Simulation summary

Crystal  System  Method  Remark  Ge_Si defect formation energy with chemical potentials from solid Ge and solid Si [eV]
one germanium atom incorporated on the silicon sublattice of NiSi at 5.0 Å below the Ni/Si-terminated (010) face  axes b < a < c  rev-vdW-DF2  this method missed its lab check on pure metals  0.48